## reidite (ZrSiO₄) (I4₁/a, #88), La_Zr defect, 1 in 4
r²SCAN results
total spin moment per cell: 1 μB
maximum local spin moment: 0.214 μB

## HgZnSSe (R3m), neutral Zn vacancy, 28-atom cell, from the pure elements
SevenNet-l3i5 (machine-learned potential) results
formation energy: 1.99 eV

## NbWMoS₆ (P3m1, #156), Sb_S defect (site 1 of 6), 1 in 24
DFT-LDA results
remark: doubtful: it includes the strain energy of another functional's geometry
substitutional energy: 2.09 eV

## Sn₂Si₉C (P3m1, #156), P_Si defect (site 6 of 9), 1 in 27
MACE-MPA-0 (machine-learned potential) results
substitutional energy: 0.03 eV

## Al2TaNbO8 (Cm), Zn substituting for Al (site 1 of 2), 1 in 8
HSE results
calculated largest gap near EF: 3.816 eV
calculated HOMO-LUMO gap: 1.193 eV
total spin moment per cell: 1 μB
maximum local spin moment: 0.415 μB

## ScIn₂CrS₆ (R3, #146), neutral Liᵢ defect, 40-atom cell
r²SCAN results
total spin moment per cell: 13 μB
maximum local spin moment: 3.015 μB

## OsTlO3 (R-3), (10-11) surface, 9.0 Å film
HSE results
remark: doubtful: it includes the strain energy of another functional's geometry
surface energy σ: 0.14 J m-2

## Cd₃Hg₂STe₄ (P1, #1)
r²SCAN results
average electron effective mass: 0.04 m_e